Computed values

surface-bound atomic phosphorus on molybdenum (110) (1.8 P atoms/nm², most stable site) was studied in rev-vdW-DF2, where its largest host-lattice atomic displacement u_max equals 0.10 angstrom and its elastic strain energy stored in the host lattice equals 0.16 eV.